Computed values

At the r²SCAN level, the (010) surface of GaAlBAs3 in Cm (3.8-Å-thick slab) shows a CBM depth below vacuum of 3.63 eV.
At the HSE12 level, the (110) surface of BaGaTaO5 in C2/c (10.7-Å-thick slab) shows a CBM depth below vacuum of 0.93 eV.
According to r2SCAN+D3(BJ), a sheet of SnSSe in P63mc (1 layer) (remark: doubtful) has a CBM depth below vacuum of 5.33 eV.
According to PBEsol+U, the (11-20) surface of PdNiF6 in R-3 (12.3 Å film) has a CBM depth below vacuum of 7.48 eV.